{"compound": "tetradymite-type Sb2SeTe2", "system": "shear strain of +0.75% between the [11-20] and [0001] directions", "method": "SevenNet-l3i5+D3(BJ) (machine-learned potential)", "min. optical phonon freq. at Γ (imag. as negative) [cm^-1]": 42.07}
{"compound": "fluorite-type cobalt disilicide", "space_group": "#225", "system": "+1.6% biaxial strain in (001), no Poisson relaxation", "method": "PBEsol", "min. optical phonon freq. at Γ (imag. as negative) [cm^-1]": 313.7}
{"compound": "VZn3", "space_group": "#221", "system": "under biaxial strain of -3% in the (001) plane", "method": "PBE", "min. optical phonon freq. at Γ (imag. as negative) [cm^-1]": 150.0}
{"compound": "CaTiS3", "space_group": "P4mm", "method": "SevenNet-0 (machine-learned potential)", "min. optical phonon freq. at Γ (imag. as negative) [cm^-1]": 25.49}
{"compound": "CuAu-ordered Ga2PAs", "space_group": "P-4m2", "method": "GFN1-xTB (tight binding)", "min. optical phonon freq. at Γ (imag. as negative) [cm^-1]": 75.26}
{"compound": "NiAsTe", "space_group": "#71", "method": "PET-OMat-S (machine-learned potential)", "remark": "doubtful: it relaxed to a cell whose proportions differ from the given one's by over 8%", "min. optical phonon freq. at Γ (imag. as negative) [cm^-1]": -99.25}
{"compound": "alpha-magnesium antimonide", "system": "under biaxial strain of +1% in the (11-20) plane", "method": "PBEsol", "min. optical phonon freq. at Γ (imag. as negative) [cm^-1]": 73.86}
{"compound": "TiPI", "space_group": "#156", "system": "lattice parameters set to ZrPI values", "method": "PBE+D3(BJ)", "min. optical phonon freq. at Γ (imag. as negative) [cm^-1]": 98.77}
{"compound": "GaAlP2", "space_group": "P-4m2", "system": "-2.4% biaxial strain in the (100) plane", "method": "PBEsol", "min. optical phonon freq. at Γ (imag. as negative) [cm^-1]": 109.1}
{"compound": "GeSi7", "space_group": "P-43m", "method": "PBEsol", "min. optical phonon freq. at Γ (imag. as negative) [cm^-1]": 106.7}
{"compound": "Ni2NCl", "space_group": "P-4m2", "method": "PET-OMAD-S (machine-learned potential)", "min. optical phonon freq. at Γ (imag. as negative) [cm^-1]": 131.9}
{"compound": "ReMn2Sn", "space_group": "Fm-3m", "method": "PET-OMat-S (machine-learned potential)", "min. optical phonon freq. at Γ (imag. as negative) [cm^-1]": 80.49}